DFT results

[LAK on r2SCAN geometries] melt-quenched amorphous InGaZnO₄ (quench rate 270 K/ps), O atom (bonded to 1 In, 1 Ga and 2 Zn; 3.17 Å from the defect) at an O vacancy (charge +2; the missing O was bonded to 2 In and 1 Zn; nearest metals Zn at 2.0 Å, In at 2.5 Å, In at 2.6 Å, Zn at 2.8 Å and Zn at 3.0 Å) (remark: such values missed their lab check; a learned potential made the glass; includes a lasting rearrangement of the glass; the sign means little, as η is near 1): oxygen-17 quadrupolar coupling C_Q = -2.14 MHz